## an isolated pair of neutral He and Hg atoms, lowest electronic state found, head-on collision, by centre-of-mass energy
scalar-relativistic PBE0 results
remark: not checked against measurements
r_min at 1 eV: 1.974 angstrom
r_min at 3 eV: 1.609 angstrom
r_min at 10 eV: 1.246 angstrom
r_min at 30 eV: 0.961 angstrom
r_min at 100 eV: 0.690 angstrom
r_min at 300 eV: 0.4864 angstrom

## an isolated pair of neutral H and W atoms, lowest electronic state found, head-on collision, by centre-of-mass energy
scalar-relativistic LDA results
remark: not checked against measurements
r_min at 300 eV: 0.3685 angstrom
r_min at 1000 eV: 0.2223 angstrom
r_min at 3000 eV: 0.1287 angstrom

## pair of neutral He and Pt atoms in vacuum, lowest state found, head-on (180° c.m. scattering), c.m. energies
scalar-relativistic r²SCAN results
remark: not checked against measurements; lacks spin-orbit coupling, which matters here
r_min at 1 eV: 1.484 angstrom
r_min at 3 eV: 1.282 angstrom
r_min at 10 eV: 1.078 angstrom
r_min at 30 eV: 0.881 angstrom
r_min at 100 eV: 0.660 angstrom

## pair of neutral B and Ge atoms in vacuum, lowest state found, head-on (180° c.m. scattering), c.m. energies
scalar-relativistic PBE0 results
remark: not checked against measurements
r_min at 1 eV: 1.464 angstrom
r_min at 3 eV: 1.382 angstrom
r_min at 10 eV: 1.219 angstrom
r_min at 30 eV: 0.993 angstrom
r_min at 100 eV: 0.727 angstrom
r_min at 300 eV: 0.527 angstrom

## pair of neutral Al and Cl atoms in vacuum, lowest state found, head-on (180° c.m. scattering), c.m. energies
scalar-relativistic Hartree-Fock results
remark: not checked against measurements
r_min at 1 eV: 1.592 angstrom
r_min at 3 eV: 1.529 angstrom
r_min at 10 eV: 1.389 angstrom
r_min at 30 eV: 1.187 angstrom
r_min at 100 eV: 0.882 angstrom
r_min at 300 eV: 0.624 angstrom

## an isolated pair of neutral C and As atoms, lowest electronic state found, head-on collision, by centre-of-mass energy
scalar-relativistic r²SCAN results
remark: not checked against measurements
r_min at 1000 eV: 0.3709 angstrom
r_min at 3000 eV: 0.2262 angstrom

## pair of neutral Nb and Mo atoms in vacuum, lowest state found, head-on (180° c.m. scattering), c.m. energies
scalar-relativistic MP2 results
remark: not checked against measurements; less sure, as one determinant describes the pair poorly; far from CCSD(T), as second order isn't enough
r_min at 1 eV: 1.535 angstrom
r_min at 3 eV: 1.509 angstrom
r_min at 10 eV: 1.434 angstrom

## an isolated pair of neutral Ca and Rb atoms, lowest electronic state found, head-on collision, by centre-of-mass energy
scalar-relativistic ωB97M-V results
remark: not checked against measurements
r_min at 1000 eV: 0.551 angstrom
r_min at 3000 eV: 0.379 angstrom

## pair of neutral B and S atoms in vacuum, lowest state found, head-on (180° c.m. scattering), c.m. energies
scalar-relativistic Hartree-Fock results
remark: not checked against measurements
r_min at 1 eV: 1.254 angstrom
r_min at 3 eV: 1.209 angstrom
r_min at 10 eV: 1.103 angstrom
r_min at 30 eV: 0.941 angstrom
r_min at 100 eV: 0.685 angstrom
r_min at 300 eV: 0.4621 angstrom

## pair of neutral Sr and Ta atoms in vacuum, lowest state found, head-on (180° c.m. scattering), c.m. energies
scalar-relativistic CCSD(T) results
remark: not checked against measurements; lacks spin-orbit coupling, which matters here; less sure, as one determinant describes the pair poorly
r_min at 1 eV: 2.386 angstrom
r_min at 3 eV: 2.065 angstrom

## pair of neutral P and Se atoms in vacuum, lowest state found, head-on (180° c.m. scattering), c.m. energies
scalar-relativistic Hartree-Fock results
remark: not checked against measurements
r_min at 1000 eV: 0.507 angstrom
r_min at 3000 eV: 0.3324 angstrom

## pair of neutral F and Zr atoms in vacuum, lowest state found, head-on (180° c.m. scattering), c.m. energies
scalar-relativistic Hartree-Fock results
remark: not checked against measurements
r_min at 1000 eV: 0.4502 angstrom
r_min at 3000 eV: 0.294 angstrom

## pair of neutral Sc and Cu atoms in vacuum, lowest state found, head-on (180° c.m. scattering), c.m. energies
scalar-relativistic MP2 results
remark: not checked against measurements; less sure, as one determinant describes the pair poorly
r_min at 10 eV: 1.407 angstrom
r_min at 30 eV: 1.182 angstrom
r_min at 100 eV: 0.930 angstrom

## pair of neutral Al and Ru atoms in vacuum, lowest state found, head-on (180° c.m. scattering), c.m. energies
scalar-relativistic r²SCAN results
remark: not checked against measurements
r_min at 1 eV: 1.701 angstrom
r_min at 3 eV: 1.619 angstrom
r_min at 10 eV: 1.452 angstrom
r_min at 30 eV: 1.243 angstrom
r_min at 100 eV: 0.988 angstrom
r_min at 300 eV: 0.748 angstrom

## pair of neutral Si and Rh atoms in vacuum, lowest state found, head-on (180° c.m. scattering), c.m. energies
scalar-relativistic CCSD(T) results
remark: not checked against measurements
r_min at 1 eV: 1.577 angstrom
r_min at 3 eV: 1.522 angstrom
r_min at 10 eV: 1.397 angstrom
r_min at 30 eV: 1.222 angstrom
r_min at 100 eV: 0.993 angstrom
r_min at 300 eV: 0.765 angstrom

## pair of neutral H and Au atoms in vacuum, lowest state found, head-on (180° c.m. scattering), c.m. energies
scalar-relativistic r²SCAN results
remark: not checked against measurements
r_min at 1 eV: 1.088 angstrom
r_min at 3 eV: 1.030 angstrom
r_min at 10 eV: 0.906 angstrom
r_min at 30 eV: 0.742 angstrom
r_min at 100 eV: 0.545 angstrom
r_min at 300 eV: 0.3763 angstrom